DFT results

[MACE-MPA-0 (machine-learned potential)] KScZr2O6 [Amm2]: volume = 15 Å³ per atom